Simulation summary

crystal & space group & case & theory & result \\
\hline
Y$_{6}$F & #148 & spin polarisation off & r²SCAN & ΔE$_{f}$ -0.74 eV/atom \\
NaInS$_{2}$ & #33 & (110) surface plane & r²SCAN & specific surface energy 0.50 J/m² \\